First-principles data

* bixbyite In2O3, Zn-vacancy pair (Zn_In–V_In), In sites: CN = 6 to O, d_avg = 2.18 Å, and CN = 6 to O, d_avg = 2.19 Å, M = 4 μB (q = +2), 3 μB (q = +1): HISS (remark: the same atoms are lower as another defect; the spin is unsure; the host also self-traps holes; such barriers missed their lab check, and real ones can be far lower) classical thermal barrier for hole capture from the 1D configuration-coordinate model, starting charge state +1 0.01 eV, Marcus barrier for valence-band hole capture by the +1 charge state 0.01 eV
* polar orthorhombic HfO2 in Pca21, Sr at the Hf position (Sr_Hf), overall spin moment 0 μB when the defect charge is 0, 1 μB when it is -1: HISS (remark: a lower electronic state was found; one charge is never the lowest (negative U); such barriers missed their lab check, and real ones can be far lower) classical thermal barrier for hole capture from the 1D configuration-coordinate model, starting charge state -1 0.24 eV
* baddeleyite (ZrO2), Au at the Zr position (Au_Zr), overall spin moment 1 μB when the defect charge is 0, 0 μB when it is -1: r²SCAN (remark: one charge is never the lowest (negative U); from an extrapolated curve; such barriers missed their lab check, and real ones can be far lower) Eb,n (classical, CC diagram, q = 0 before capture) 1.03 eV, electron capture barrier from Marcus theory (initial charge state 0) 1.50 eV
* GaN, vacancy-H pair (V_Ga–H_i), overall spin moment 1 μB when the defect charge is +1, 2 μB when it is 0: DD-r2SCAN (remark: the spin is unsure; may be a broken-symmetry spin state; the carrier's state changes on the way, so the curve is extrapolated; the carrier changes its orbital on the way; from an extrapolated curve; such barriers missed their lab check, and real ones can be far lower) Eb,n (classical, CC diagram, q = +1 before capture) 2.32 eV
* wurtzite ZnO in P63mc, In on Zn's site next to a vacancy of Zn, net spin 1 μB at charge 0 and 0 μB at charge -1: r²SCAN (remark: such barriers missed their lab check, and real ones can be far lower) Eb,n (classical, CC diagram, q = 0 before capture) 0.34 eV, electron capture barrier from Marcus theory (initial charge state 0) 0.46 eV, classical thermal barrier for hole capture from the 1D configuration-coordinate model, starting charge state -1 0.00 eV, Marcus barrier for valence-band hole capture by the -1 charge state 0.00 eV
* cubic Sc2O3, N at the O position (N_O), overall spin moment 0 μB when the defect charge is +1, 1 μB when it is 0: HSE (remark: a lower electronic state was found; the carrier changes its orbital on the way; one vibration describes it poorly; from an extrapolated curve; such barriers missed their lab check, and real ones can be far lower) Eb,n (classical, CC diagram, q = +1 before capture) 0.00 eV
* 4H-SiC in P63mc, B on C's site, on the quasi-cubic site of C, net spin 1 μB at charge 0 and 0 μB at charge -1: r²SCAN (remark: the carrier changes its orbital on the way; such barriers missed their lab check, and real ones can be far lower) Eb,n (classical, CC diagram, q = 0 before capture) 2.04 eV
* alpha-quartz SiO2, C-Li pair (C_O–Li_i), spin magnetic moments of 1 and 2 μB in charge states +2 and +1, respectively, metastable in charge state +1: HISS (remark: one charge is never the lowest (negative U); the pair isn't bound at some charges; one vibration describes it poorly; from an extrapolated curve; such barriers missed their lab check, and real ones can be far lower) Eb,n (classical, CC diagram, q = +2 before capture) 0.07 eV, electron capture barrier from Marcus theory (initial charge state +2) 0.19 eV
* CdTe, Cr at the Cd position (Cr_Cd), overall spin moment 4 μB when the defect charge is 0, 5 μB when it is -1: HISS (remark: the carrier changes its orbital on the way; such barriers missed their lab check, and real ones can be far lower) Eb,n (classical, CC diagram, q = 0 before capture) 0.02 eV, electron capture barrier from Marcus theory (initial charge state 0) 0.02 eV
* MgO, Tc at the Mg position (Tc_Mg), overall spin moment 3 μB when the defect charge is +2, 2 μB when it is +1: DD-r2SCAN (remark: the carrier changes its orbital on the way; from an extrapolated curve; such barriers missed their lab check, and real ones can be far lower) Eb,n (classical, CC diagram, q = +2 before capture) 2.35 eV
* cubic BN in F4̄3m, Cu on the B site, spin-polarized, total moment 1 μB at charge state -1 and 0 μB at charge state -2: HISS (remark: such barriers missed their lab check, and real ones can be far lower) Eb,n (classical, CC diagram, q = -1 before capture) 2.11 eV, electron capture barrier from Marcus theory (initial charge state -1) 2.08 eV
* InGaZnO4 in P2/m, Ga-vacancy pair (Ga_Zn–V_In), ordered cation arrangement, at the In site with 6 O nearest neighbours, mean distance 2.19 Å, net magnetization 1 μB in charge state -1 and 0 μB in charge state -2: r²SCAN (remark: such barriers missed their lab check, and real ones can be far lower) Eb,n (classical, CC diagram, q = -1 before capture) 0.17 eV
* beta-Ga2O3, Li-vacancy pair (Li_Ga–V_O), mean bond lengths 1.84 Å to the 4 O neighbours of the Ga site and 1.91 Å to the 3 Ga neighbours of the O site, net magnetization 2 μB at charge +2 and 1 μB at charge +1: r²SCAN (remark: one charge would lose its carrier to a band; from an extrapolated curve; such barriers missed their lab check, and real ones can be far lower) Eb,n (classical, CC diagram, q = +2 before capture) 2.27 eV, electron capture barrier from Marcus theory (initial charge state +2) 1.85 eV
* A-La2O3, Sb at the La position (Sb_La), spin magnetic moments of 1 and 0 μB in charge states -1 and -2, respectively, metastable in charge state -1: HISS (remark: one charge is never the lowest (negative U); such barriers missed their lab check, and real ones can be far lower) Eb,n (classical, CC diagram, q = -1 before capture) 0.19 eV, electron capture barrier from Marcus theory (initial charge state -1) 0.24 eV
* zinc-blende Si0.5Ge0.5, vacancy-O pair (V_Si–O_i), ordered-alloy cell, N↑ − N↓ equivalent to 0 μB with defect charge 0 and 1 μB with defect charge -1: HISS (remark: the same atoms are lower as another defect; such barriers missed their lab check, and real ones can be far lower) Eb,n (classical, CC diagram, q = 0 before capture) 0.53 eV, electron capture barrier from Marcus theory (initial charge state 0) 0.54 eV, Marcus barrier for valence-band hole capture by the -1 charge state 0.45 eV
* Si2N2O in Cmc21, B at the Si position (B_Si), overall spin moment 2 μB when the defect charge is +1, 1 μB when it is 0: HISS (remark: such barriers missed their lab check, and real ones can be far lower) classical thermal barrier for hole capture from the 1D configuration-coordinate model, starting charge state 0 0.04 eV, Marcus barrier for valence-band hole capture by the 0 charge state 0.04 eV
* sapphire (Al2O3), Y-vacancy pair (Y_Al–V_O), overall spin moment 1 μB when the defect charge is +1, 0 μB when it is 0: HISS (remark: such barriers missed their lab check, and real ones can be far lower) Eb,n (classical, CC diagram, q = +1 before capture) 1.63 eV, electron capture barrier from Marcus theory (initial charge state +1) 1.37 eV, classical thermal barrier for hole capture from the 1D configuration-coordinate model, starting charge state 0 2.09 eV, Marcus barrier for valence-band hole capture by the 0 charge state 2.04 eV
* zinc-blende GaP in F-43m, vacancy of P, net spin 1 μB at charge -2 and 0 μB at charge -3: r²SCAN (remark: one charge is never the lowest (negative U); the same atoms are lower as another defect; the carrier changes its orbital on the way; such barriers missed their lab check, and real ones can be far lower) Eb,n (classical, CC diagram, q = -2 before capture) 0.05 eV, electron capture barrier from Marcus theory (initial charge state -2) 0.05 eV, Marcus barrier for valence-band hole capture by the -3 charge state 1.15 eV
* rutile TiO2 in P42/mnm, Mn at the Ti position (Mn_Ti), overall spin moment 3 μB when the defect charge is 0, 4 μB when it is -1: DD-r2SCAN (remark: depends on the cell's size; from an extrapolated curve; such barriers missed their lab check, and real ones can be far lower) Eb,n (classical, CC diagram, q = 0 before capture) 0.14 eV
* HfZrO4 in Pc, Al on Zr's site, net spin 1 μB at charge 0 and 0 μB at charge -1: HSE (remark: the same atoms are lower as another defect; the host also self-traps holes; from an extrapolated curve; such barriers missed their lab check, and real ones can be far lower) classical thermal barrier for hole capture from the 1D configuration-coordinate model, starting charge state -1 0.02 eV, Marcus barrier for valence-band hole capture by the -1 charge state 0.02 eV
* zinc-blende GaAs in F-43m, vacancy of As next to interstitial H, net spin 1 μB at charge -1 and 0 μB at charge -2: HSE (remark: one charge is never the lowest (negative U); the same atoms are lower as another defect; one vibration describes it poorly; such barriers missed their lab check, and real ones can be far lower) Eb,n (classical, CC diagram, q = -1 before capture) 0.13 eV, electron capture barrier from Marcus theory (initial charge state -1) 0.03 eV, Marcus barrier for valence-band hole capture by the -2 charge state 0.11 eV
* Si, Ge-Cu pair (Ge_Si–Cu_i), overall spin moment 0 μB when the defect charge is +1, 1 μB when it is 0: HISS (remark: depends on the cell's size; from an extrapolated curve; such barriers missed their lab check, and real ones can be far lower) Eb,n (classical, CC diagram, q = +1 before capture) 0.24 eV
* β-Si3N4 in P63/m, O-vacancy pair (O_N–V_N), N sites: CN = 3 to Si, d_avg = 1.73 Å, and CN = 3 to Si, d_avg = 1.74 Å, M = 1 μB (q = -1), 0 μB (q = -2): r²SCAN (remark: from an extrapolated curve; such barriers missed their lab check, and real ones can be far lower) classical thermal barrier for hole capture from the 1D configuration-coordinate model, starting charge state -2 1.76 eV
* rutile GeO2, Os at the Ge position (Os_Ge), overall spin moment 2 μB when the defect charge is 0, 1 μB when it is -1: HSE (remark: such barriers missed their lab check, and real ones can be far lower) Eb,n (classical, CC diagram, q = 0 before capture) 0.16 eV, electron capture barrier from Marcus theory (initial charge state 0) 0.16 eV